RPBE//r2SCAN+rVV10 predicts that the reaction Ba* + 2 F* + C2H6(g) → Ba vacancy + BaF(C2H5)(g) + HF(g) at a top Ba atom (originally bonded to 7 F) on BaF2(111) (1.48 nm² cell) (remark: r2SCAN+rVV10 missed its lab check on which materials etch) has a net reaction energy per atom removed of 7.20 eV.

RPBE//r2SCAN+rVV10 gives the reaction Zr* + 4 F* + DME(g) → Zr vacancy + ZrF4(DME)(g) (DME = 1,2-dimethoxyethane) at a top Zr atom (originally bonded to 6 F; already out on the surface, 6.4 Å from its lattice site) on surface-fluorinated monoclinic ZrO<sub>2</sub>(-111) (F coverage: 18.0 atoms/nm²) (surface: rebuilt, cell area: 1.33 nm²) (remark: not checked against measurements; the surface has many rebuilt forms, and lower ones may exist; the surface is metastable, as it has a lower form) a net reaction energy per atom removed of 0.45 eV.

HSE06-D3(BJ)//r2SCAN+rVV10 gives the etch reaction SnF4(s) + 3 HBr(g) → SnFBr3(g) + 3 HF(g) of SnF<sub>4</sub> bulk phase in I4/mmm (remark: only r2SCAN+rVV10 has a lab check's verdict) a net reaction energy per atom removed of -0.26 eV.

r2SCAN+rVV10 predicts that the reaction Sr* + 2 F* + CH3COOH(g) → Sr vacancy + SrF(CH3COO)(g) + HF(g) at a top Sr atom (originally bonded to 7 F) on SrF2(111) (1.29 nm² cell) (remark: this method missed its lab check on which materials etch) has a net reaction energy per atom removed of 6.41 eV.

HSE06-D3(BJ)//r2SCAN+rVV10 predicts that the etch reaction CuCl(s) + NH3(g) → CuCl(NH3)(g) of bulk CuCl in F-43m (remark: only r2SCAN+rVV10 has a lab check's verdict) has a net reaction energy per atom removed of 0.71 eV.

HSE06-D3(BJ)//r2SCAN+rVV10 predicts that the etch reaction ZnF2(s) + CH3CN(g) → ZnF2(CH3CN)(g) of bulk ZnF2 in P42/mnm (remark: only r2SCAN+rVV10 has a lab check's verdict) has a net reaction energy per atom removed of 1.93 eV.

r2SCAN+rVV10 gives the reaction La* + 3 Cl* + 3 C2H6(g) → La vacancy + La(C2H5)3(g) + 3 HCl(g) at a top La atom (originally bonded to 8 Cl) on LaCl<sub>3</sub> (10-10) (1.96 nm² supercell) (remark: this method missed its lab check on which materials etch) a net reaction energy per atom removed of 13.12 eV.

ωB97M-V//r2SCAN+rVV10 gives the reaction Sn* + 4 F* + CH3CN(g) → Sn vacancy + SnF4(CH3CN)(g) at a top Sn atom (originally bonded to 5 O and 1 F) on fluorinated rutile SnO2(110), with 9.3 F per nm² (1.29 nm² cell) (remark: not checked against measurements; sensitive to the slab's thickness) a net reaction energy per atom removed of 5.18 eV.

rev-vdW-DF2//r2SCAN+rVV10 gives the reaction Li* + F* + CH3SH(g) → Li vacancy + Li(SCH3)(g) + HF(g) at a top Li atom (originally bonded to 5 F) on LiF(100) (1.18 nm² cell) (remark: r2SCAN+rVV10 missed its lab check on which materials etch) a net reaction energy per atom removed of 4.65 eV.

HSE06-D3(BJ)//r2SCAN+rVV10 gives the etch reaction 1/2 Al2O3(s) + 3 HCl(g) + DME(g) → AlCl3(DME)(g) + 1.5 H2O(g) (DME = 1,2-dimethoxyethane) of bulk Al2O3 in R-3c (remark: only r2SCAN+rVV10 has a lab check's verdict) a net reaction energy per atom removed of 0.17 eV.

rev-vdW-DF2//r2SCAN+rVV10 predicts that the reaction Ti* + 4 F* + Ga(NMe2)3(g) → Ti vacancy + TiF3(NMe2)(g) + GaF(NMe2)2(g) at a top Ti atom (originally bonded to 4 O and 2 F) on fluorinated anatase TiO<sub>2</sub>(101), with 10.3 F per nm² (1.16 nm² supercell) (remark: r2SCAN+rVV10 missed its lab check on which materials etch) has a net reaction energy per atom removed of 2.94 eV.

ωB97M-V//r2SCAN+rVV10 predicts that the reaction Mn* + 2 Cl* + 2 H2(g) → Mn vacancy + MnH2(g) + 2 HCl(g) at a top Mn atom (originally bonded to 5 Cl) on MnCl2(10-14) (1.58 nm² cell) (remark: r2SCAN+rVV10 missed its lab check on which materials etch) has a net reaction energy per atom removed of 6.53 eV.

RPBE//r2SCAN+rVV10 predicts that the reaction Co* + 2 Cl* + 2 HNMe2(g) → Co vacancy + Co(NMe2)2(g) + 2 HCl(g) at a top Co atom (originally bonded to 5 Cl) on CoCl<sub>2</sub> (10-14) (1.49 nm² supercell) (remark: r2SCAN+rVV10 missed its lab check on which materials etch; its electronic state is in doubt) has a net reaction energy per atom removed of 2.80 eV.

HSE06-D3(BJ)//r2SCAN+rVV10 predicts that the reaction Y* + 3 F* + CO(g) → Y vacancy + YF3(CO)(g) at a top Y atom (originally bonded to 8 F) on YF<sub>3</sub> (010) (1.66 nm² supercell) (remark: not checked against measurements) has a net reaction energy per atom removed of 5.45 eV.

rev-vdW-DF2//r2SCAN+rVV10 predicts that the etch reaction ZnCl2(s) + 2 pyridine(g) → ZnCl2(py)2(g) (py = pyridine) of ZnCl<sub>2</sub> bulk phase in Pna21 (remark: only r2SCAN+rVV10 has a lab check's verdict) has a net reaction energy per atom removed of -0.59 eV.

rev-vdW-DF2//r2SCAN+rVV10 gives the reaction Al* + 3 F* + 3 iPrOH(g) → Al vacancy + Al(OiPr)3(g) + 3 HF(g) at a top Al atom (originally bonded to 6 F) on 6-coordinate surface site on α-AlF<sub>3</sub>(01-12) (1.92 nm² supercell) (remark: r2SCAN+rVV10 missed its lab check on which materials etch) a net reaction energy per atom removed of 6.24 eV.